According to r2SCAN with HSE06 band edges, S on As's site in ZnAs2 (P43212) (site 8b at 0.0 0.98 0.87, in the growth that favours it most) has a formation energy with Fermi level in mid gap of 1.61 eV.

According to r2SCAN, the (10-10) face of AuBi2Pd (#164) (outermost layer Bi, subsurface PdAu) has an outer atoms move out from slab middle (Bi) of -0.20 Å.

According to HSE06, the N-Na pair (N_O–Na_i) in low quartz (O2Si) (remark: the host may rearrange around N_O–Na_i(-2); some electrons of N_O–Na_i(-2) may be the host's own) has a net spin moment (charge -2) of 0 μB.

At the r2SCAN level, the (101) surface of SrRhGe3 (I4mm) (ending in half a plane of Sr over Ge and Ge) shows a work function of 2.73 eV.

At the HSE06 level, a random solid solution of In0.625Ga0.375Se (#160) shows a calculated band gap with spin-orbit coupling of 1.34 eV and a calculated gap bowing of 0.20 eV.

At the r2SCAN level, the neutral Ta vacancy in hexagonal perovskite Ba5O15Ta4 (2c site (0, 0, 0.31), under Ta-rich conditions) shows a formation energy of 12.48 eV.

At the r2SCAN with HSE06 band edges level, a Si-on-Ga substitution in ordered Ga0.75Al0.25P (#215) shows a transition level above valence band (+1/0) of 2.25 eV and a transition level below conduction band (+1/0) of 0.04 eV.

According to HSE06, the (1 0 0) face of orthorhombic Bi2O5Si (#36) (outermost layer half a plane of O, subsurface Bi, from the bulk band edges) has an ionization potential of 4.37 eV.

According to r2SCAN, Ca4PdO6 (R-3c) has an energy above hull of 0.0 meV/atom, a cohesive energy of 5.22 eV/atom and a density of 4.33 g/cm³.

At the HSE06 level, the (1 3 1) face of FO7Ta3 (#65) (outermost layer half a plane of OF, subsurface 2 O, from the bulk band edges) shows an electron affinity of 5.84 eV.

According to r2SCAN+rVV10 with HSE06 band edges, a F-on-S substitution in GeS7Sb4 (#11) (Wyckoff 2e, x = 0.39, y = 0.25, z = 0.04) has a transition level above valence band (+1/-1) of 1.38 eV and a transition level below conduction band (+1/-1) of 0.25 eV.

At the r2SCAN level, the neutral Ge vacancy in ordered TiGe0.25Si1.75 (#24) (in the germanium-rich limit) shows a unrelaxed formation energy of 2.35 eV and a change of net moment of 0.0 μB.

At the r2SCAN+rVV10 level, SrGe2P2 (R-3m) shows a volume of 21.8 Å³ per atom.

At the r2SCAN+rVV10 level, NiSr2 (#12) shows a volume of 35.1 Å³ per atom.

At the r2SCAN level, the (0 0 1) face of Pd9Te4 (#14) (outermost layer Te, subsurface Pd4Te) shows a surface energy of 0.76 J/m².

According to HSE06, a Be-on-B substitution in triclinic B2Mg2O5 (2i site at (0.16, 0.12, 0.83)) (remark: further charges may be stable) has a transition level above valence band (+1/0) of 0.69 eV, a transition level below conduction band (+1/0) of 6.48 eV, a transition level above valence band (0/-1) of 1.27 eV and a transition level below conduction band (0/-1) of 5.91 eV.